Computed values

interstitial O atom in a symmetric Ru(0001)/amorphous Al2O3/Ru(0001) structure, 3.6 Å from the electrode surface plane at interface 1, inside amorphous Al2O3, 10.5×10¹³ cm⁻² | r²SCAN (remark: one site in one model; the defect moves or rebonds away from this site) | number of electrons the electrode gains from the defect, from Bader analysis: -1.03 | Bader partial charge of O: -1.74 e | length of the shortest bond formed by the O atom, with Al: 1.750 Å
HfSiO4 [I41/amd], Al on Si's site next to P on Si's site, charge +1, spin 1/2, about Cs symmetry, nucleus: O with 1 Si at 1.63 Å and 2 Hf at 2.12 to 2.27 Å, 2.81 Å from the atom with the most spin, mean of 2 alike | r2SCAN on HSE06 geometries | ¹⁷O quadrupole coupling constant: -2.44 MHz | N↑ − N↓ in the atom's Voronoi cell: 0.027 electrons
one Ca atom on a substrate-free 1H-MoTe2 single layer with an isolated Te vacancy in the upper atomic plane of Te | rev-vdW-DF2 on r2SCAN+rVV10 geometries (remark: the same calculation in r2SCAN+rVV10 missed its lab check) | E_sheet + E_free atom − E_sheet+atom at the most stable site: 3.36 eV | relative energy of the permeation transition state (reference: isolated atom): 0.46 eV | energy change from an adatom on the pristine sheet to the most stable site: -2.41 eV | relative energy of the pass-through transition state (zero: adatom on pristine sheet): 1.41 eV
gas-phase dissociative electron attachment e⁻ + RuCp2 → RuCp + Cp⁻ | CCSD(T)//ωB97X-D3(BJ) (remark: not checked against measurements) | thermochemical threshold at 0 K: 4.46 eV
bare Ir(111), Cl atom (bonded to In) of intact adsorbed InCl3, coverage 0.98 per nm² | r2SCAN on r2SCAN+rVV10 geometries (remark: at best metastable, as a reacted form is lower) | Q_Bader of Cl (ground state): -0.55 e
deprotonation of [Y(C2H4NO2)(H2O)6]²⁺ in water to give [Y(C2H4NO2)(OH)(H2O)5]⁺ and H⁺, ligand, in any protonation state: glycinate | PBE0-D3(BJ)/SMD//B3LYP-D4 with 12 explicit outer waters (remark: the same calculation in ωB97M-V/SMD missed its lab check; the method's mean absolute error on like measurements is 2.2 log units) | acid ionization constant (pK_a) at 25 °C: 6.6
α-cristobalite SiO2(101) with 4.9 single silanols per nm², N atom (in a molecule with no bond to the surface; bonded to 2 H and C; accepting an H bond from O) of intact adsorbed ethylenediamine, coverage 0.61 per nm² | PBEsol ΔSCF on r2SCAN+rVV10 geometries (remark: its lab check passed, but had no case like this) | EB(N 1s) (adsorbate-free surface E_vac = 0, calibrated to one experimental line): 405.88 eV
hydroxylated α-Al2O3(0001) with 15.3 bridging OH per nm², reaction O-H* + Ti(C5Me5)(OMe)3 → O-Ti(C5Me5)(OMe)2* + MeOH (first ligand exchange), 1.37 nm² surface cell | r2SCAN+rVV10 | TS partial charge on the reacting Ti atom (Hirshfeld partitioning): 0.91 e
In-N bond breaking by OH⁻(aq) in InN modeled as an InCl2(H2O)-NHIn(OH)2(H2O) cluster, with 3 extra water molecules treated explicitly, 1 mol L⁻¹ etchant, via hydrolysis | ωB97M-V/SMD//B3LYP-D4 (remark: this method missed its lab check; includes the metal's uptake of water; the metal may hold too few waters; forms with a further bridge, which can be much lower, were left out) | relative electronic energy of the pre-reactive complex (separated reactants set to zero): -147.1 kJ mol⁻¹ | ΔE_elec(TS, In–N cleavage) vs. separated reactants: -89.8 kJ mol⁻¹ | ΔE_elec of the product complex vs. separated reactants: -148.8 kJ mol⁻¹
the gas-phase protolysis SiI3CH3 + HI → SiI4 + CH4 | PBE0-D3(BJ)//ωB97X-D3(BJ) | enthalpy of reaction at 298 K: -60.5 kJ mol⁻¹
SiO2 on 4H-SiC(1-100), C atom (bonded to 4 Si at 1.89 to 1.99 Å; 3.0 Å from the defect's centre; 1.9 Å into the 4H-SiC from the interface) at a C vacancy (charge 0; 3.7 Å into the 4H-SiC from the interface) in a stack | HSE (remark: one small model of the interface) | IAO partial charge on C in the ground state: -1.04 e
wurtzite zinc oxide, Ag_Zn–N_O, charge +3, spin 1/2, about Cs symmetry, nucleus: Zn with 3 O at 1.89 to 1.90 Å, 2.55 Å from the atom with the most spin | r2SCAN on HSE06 geometries (remark: the isotropic part lacks core polarization) | ⁶⁷Zn isotropic hyperfine interaction A_iso: -0.89 MHz | axial hyperfine parameter b(⁶⁷Zn) (where A∥ = a + 2b): 0.31 MHz